Computed values

individual Mo ad-atom on Mo(110) whose topmost layer has one in four atoms replaced by Sb by r2SCAN+rVV10 (remark: this method missed its lab check on metal adatoms; the added element's arrangement is assumed) => adatom adsorption energy E_ads (gas-phase atom as zero, negative if bound) -3.729 eV
single Rh adatom on 2 ML pseudomorphic Co/Rh(111) by RPBE (remark: the same calculation in r2SCAN+rVV10 missed its lab check on metal adatoms; it's partly embedded in the top layer; the added element's arrangement is assumed) => adatom adsorption energy E_ads (gas-phase atom as zero, negative if bound) -4.416 eV
single Ru adatom on the Cu_0.75Ti_0.25 top layer of Cu(100) by PBEsol (remark: the same calculation in r2SCAN+rVV10 missed its lab check on metal adatoms; the adatom is metastable, as it's lower once it enters or rearranges the surface; the added element's arrangement is assumed) => adatom adsorption energy E_ads (gas-phase atom as zero, negative if bound) -6.799 eV
a single Mo adatom on Ir(111) under 3% of biaxial compression by r2SCAN+rVV10 (remark: this method missed its lab check on metal adatoms) => adatom adsorption energy E_ads (gas-phase atom as zero, negative if bound) -4.353 eV
a single Ru adatom on Ru(0001) with Pb in a quarter of its top layer by RPBE (remark: the same calculation in r2SCAN+rVV10 missed its lab check on metal adatoms; the adatom is metastable, as it's lower once it enters or rearranges the surface; the added element's arrangement is assumed) => adatom adsorption energy E_ads (gas-phase atom as zero, negative if bound) -4.598 eV
a single Co adatom on Ta(110) with In in a quarter of its top layer by PBEsol (remark: the same calculation in r2SCAN+rVV10 missed its lab check on metal adatoms; functionals disagree on its spin; the added element's arrangement is assumed) => adatom adsorption energy E_ads (gas-phase atom as zero, negative if bound) -5.323 eV
a single F adatom on Pd(111) by PBEsol (remark: not checked against measurements) => adatom adsorption energy E_ads (gas-phase atom as zero, negative if bound) -3.548 eV
single Au adatom on monolayer WSe₂ by r2SCAN+rVV10 (remark: this method missed its lab check on metal adatoms) => adatom adsorption energy E_ads (gas-phase atom as zero, negative if bound) -0.951 eV
single F atom adsorbed on bare Si(100) in the p(2×2) asymmetric-dimer reconstruction by HSE06+D3(BJ)//r2SCAN+rVV10 (remark: not checked against measurements; D3's coefficients switch near this geometry) => adatom adsorption energy E_ads (gas-phase atom as zero, negative if bound) -5.410 eV
a single In adatom on Co(0001) by r2SCAN+rVV10 (remark: this method missed its lab check on metal adatoms) => adatom adsorption energy E_ads (gas-phase atom as zero, negative if bound) -3.200 eV
individual W ad-atom on W(110) whose topmost layer has one in four atoms replaced by Mg by RPBE (remark: the same calculation in r2SCAN+rVV10 missed its lab check on metal adatoms; the added element's arrangement is assumed) => adatom adsorption energy E_ads (gas-phase atom as zero, negative if bound) -6.659 eV
single Mo adatom on clean GaAs(110) by rev-vdW-DF2 (remark: the same calculation in r2SCAN+rVV10 missed its lab check on metal adatoms; it lies within the top layers, so is no ordinary adatom; functionals disagree on its spin) => adatom adsorption energy E_ads (gas-phase atom as zero, negative if bound) -3.468 eV
a single Ru adatom on bare NiSi(010), in the setting Pnma, whose b is the shortest axis by r2SCAN+rVV10 (remark: this method missed its lab check on metal adatoms; the thin slab distorts; the surface is metastable, as it has a lower form) => adatom adsorption energy E_ads (gas-phase atom as zero, negative if bound) -7.020 eV
single H adatom on bare Ti-terminated TiN(111) by RPBE (remark: not checked against measurements; the slab's magnetism may be an artefact) => adatom adsorption energy E_ads (gas-phase atom as zero, negative if bound) -3.447 eV
a single Ni adatom on bare GaN(10-10) by PBEsol (remark: the same calculation in r2SCAN+rVV10 missed its lab check on metal adatoms; functionals disagree on its spin) => adatom adsorption energy E_ads (gas-phase atom as zero, negative if bound) -3.270 eV
a single Ti adatom on graphene by r2SCAN+rVV10 (remark: this method missed its lab check on metal adatoms) => adatom adsorption energy E_ads (gas-phase atom as zero, negative if bound) -1.473 eV